[optB86b-vdW on r²SCAN geometries] TaN in P-62m, Ge migration by the interstitial mechanism (remark: not checked against measurements; may not be converged with the cell's size): solution energy at the highest saddle point, relative to bulk Ge = 11.20 eV